Simulation summary

| Formula | System | Functional | Remark | ⁷¹Ga quadrupole coupling C_Q (eQV_zz/h) [MHz] |
|---|---|---|---|---|
| amorphous GaZnO_x (Ga/Zn = 1/1) | Ga atom (bonded to 4 O; 3.90 Å from the defect) at an O vacancy holding one H (charge +1; as H on metal; the missing O was bonded to 1 Ga and 2 Zn; nearest metals Zn at 1.7 Å, Zn at 2.0 Å, Ga at 2.9 Å, Ga at 3.0 Å and Ga at 3.4 Å) | HSE06 on r²SCAN geometries | such values missed their lab check; a learned potential made the glass | 16.2 |